## OH-terminated amorphous SiO2 (4.1 OH nm⁻²), reaction O-H* + HfI4 → O-HfI3* + HI at a full inhibitor layer of trimethoxy(propyl)silane (bound by Si(nPr)(OMe)3 + H* → SiC5H13O2* + CH4O; 2.8 per nm²), 1.45 nm² cell
rev-vdW-DF2//r2SCAN+rVV10 results
remark: not checked against measurements; one patch of a glass that a learned potential made; the slab has a lower form
transition-state energy (relative to the separated reactants): 1.63 eV
activation barrier (from the adsorbed state): 2.09 eV
shift of the transition-state energy by the inhibitor (inhibited less uninhibited surface, each at its best site): 2.22 eV
reaction energy (from the separated reactants to the adsorbed products): 1.62 eV
reaction energy (from the separated reactants to the separated products): 0.94 eV